Computed values

According to r2SCAN+rVV10, an N atom (bonded to 2 C and Hf, and to Hf of the surface; one of 2 alike) of intact adsorbed Hf(NEtMe)4 on bare monoclinic HfO2(-111) (coverage 0.76 per nm²) has a r(N-C) of 1.47 Å, a r(N-Hf) of 2.24 Å, a d(N–Hf_surf) of 2.30 Å and a Δz above the uppermost heavy atom of the adsorbate-free surface of 1.4 Å.
According to ωB97M-V/C-PCM//B3LYP-D4 with no outer waters, the reaction of [VF2(H2O)4]⁺ with F⁻ in water to give dissolved [VF3(H2O)3] and H2O (remark: the same calculation in ωB97M-V/SMD missed its lab check) has a binding constant expressed as log10 K at 25 °C of 21.3.